Computed values

silicon carbide (space group No. 187)
functional: LDA
density of states within about 0.2 eV of the Fermi level: 0.287 states/eV per atom
mean Fermi velocity: 10.71 10⁵ m/s

VNbO4 (space group Cmmm)
functional: PBEsol
density of states within about 0.2 eV of the Fermi level: 0.553 states/eV per atom
spin polarisation near the Fermi level: 82.95 %
largest spin moment on one atom: 1.486 μB
energy relative to the Cm structure: -4.27 meV/atom

Ca-Ga compound CaGa2 (space group No. 227)
functional: AM05
density of states within about 0.2 eV of the Fermi level: 0.461 states/eV per atom

zirconium tantalum carbide (ZrTa2C3) (space group No. 164), +0.8% axial strain in the [0001] direction
functional: r2SCAN
density of states within about 0.2 eV of the Fermi level: 0.276 states/eV per atom
energy relative to the unstrained cell: 1.007 meV/atom
uniaxial stress, positive in tension: 3.614 GPa